First-principles data

| Formula | Space group | Method | Remark | Result | measured |
|---|---|---|---|---|---|
| MgZn3O4 | R3m | PET-MAD-S 1.6 (machine-learned potential) | - | average lattice thermal conductivity at 300 K 35.28 W/m-K; basal-plane (⊥ c) lattice thermal conductivity at T = 300 K 41.19 W/m-K; κph ∥ c at 300 K 23.46 W/m-K; average lattice thermal conductivity of the isotopically pure crystal at 300 K 38.75 W/m-K | - |
| orthorhombic Sr2CdSb2 | Cmc2_1 | PET-OMat-S (machine-learned potential) | - | average lattice thermal conductivity at 300 K 1.046 W/m-K; average lattice thermal conductivity of the isotopically pure crystal at 300 K 1.048 W/m-K | - |
| Ag2CdSnS2Se2 | Fmm2 | r2SCAN meta-GGA | doubtful: two programs disagree under PBEsol | average lattice thermal conductivity at 300 K 0.806 W/m-K; average lattice thermal conductivity of the isotopically pure crystal at 300 K 0.809 W/m-K | - |
| cubic Ba2ZrSnO6 | Fm-3m | r2SCAN meta-GGA | doubtful | average lattice thermal conductivity at 300 K 8.557 W/m-K; average lattice thermal conductivity of the isotopically pure crystal at 300 K 8.668 W/m-K | - |
| rock-salt GaN | Fm-3m | r2SCAN meta-GGA | - | average lattice thermal conductivity at 300 K 11.68 W/m-K; average lattice thermal conductivity of the isotopically pure crystal at 300 K 11.74 W/m-K | GaN (P63mc): thermal conductivity = 2.2 W/(cm K) (n-type) |
| AlB7P8 | P3m1 | DFT (PBEsol) | - | average lattice thermal conductivity at 300 K 116.5 W/m-K; basal-plane (⊥ c) lattice thermal conductivity at T = 300 K 121.6 W/m-K; κph ∥ c at 300 K 106.1 W/m-K; average lattice thermal conductivity of the isotopically pure crystal at 300 K 119.1 W/m-K | - |
| ZnTe | F-43m | PET-OMat-S+D3(BJ) (machine-learned potential) | - | average lattice thermal conductivity at 300 K 18.92 W/m-K; average lattice thermal conductivity of the isotopically pure crystal at 300 K 19.76 W/m-K | thermal conductivity = 0.18 W/(cm K) (cubic, 300 K) |
| rhombohedral CaMg3C4N8 | R-3m | r2SCAN meta-GGA | - | average lattice thermal conductivity at 300 K 10.11 W/m-K; basal-plane (⊥ c) lattice thermal conductivity at T = 300 K 9.998 W/m-K; κph ∥ c at 300 K 10.34 W/m-K; average lattice thermal conductivity of the isotopically pure crystal at 300 K 10.23 W/m-K | - |